When Ba2BiSbO6 (Cm) is calculated with GGA-PBEsol, the median energy of the optical transitions is 4.842 eV.
We ran HSE12s on Co4RhNiAl6 (Imm2) (-0.5% uniaxial deformation along [001]) and found that its net magnetic moment is 0.44 μB/atom.